Simulation summary

With TPSS, we obtain for TiVGe (P-62m) a theoretical band gap of 0.00 eV. Calculations on VH (Cccm) (on the lattice of TaH) with DFT-LDA yield a density of states within about 0.2 eV of the Fermi level of 0.495 states/eV per atom and a mean Fermi velocity of 3.156 10⁵ m/s. Calculations on Mg2PbSiSb4 (I-4) (+1.6% biaxial strain in the (001) plane, other dimensions held) with DFT (r2SCAN) yield an energy relative to the unstrained cell of 4.721 meV/atom and a mean in-plane stress, positive in tension of 1.374 GPa. Calculations on LiHfIrSn (F-43m) with AM05 yield a hole mass (harmonic mean over directions) of 0.633 m_e, a shear modulus (Hill average) of 84.15 GPa, a Young's modulus (Hill average) of 214.6 GPa, an elastic constant C11 of 231.7 GPa and an elastic constant C12 of 122.6 GPa. Calculations on FePb2 (P4_2/mnm) with DFT (r2SCAN) (remark: not the ground state; without LO-TO splitting) yield a top optical phonon of 215 cm⁻¹. With DFT (PBEsol), we obtain for Mg2Pb3S3Se2 (R-3m) (+1% biaxial strain parallel to (10-10)) a lowest optical phonon at the zone centre (negative if imaginary) of 34.78 cm⁻¹. Calculations on Mg2Hg4S3Se3 (P2/m) with EV93 yield a density of states within about 0.4 eV of the Fermi level of 0.227 states/eV per atom. With DFT (r2SCAN), we obtain for Sc2Te3 (R-3c) (remark: doubtful) a mean electron mass of 0.75 electron masses. Calculations on Al2NP (R3m) (external pressure of 7.5 GPa) with DFT (r2SCAN) yield a lowest optical phonon at the zone centre (negative if imaginary) of 158.3 cm⁻¹. With B1WC, we obtain for BaMg2P2 (I4/mmm) a theoretical band gap of 1.43 eV. With PET-OMAD-S (machine-learned potential), we obtain for ZrRh2Pd (P4/mmm) a bulk modulus of 203 GPa. Calculations on L12 ScIr3 (Pm-3m) with HSEsol yield a volume of 14.6 Å³ per atom.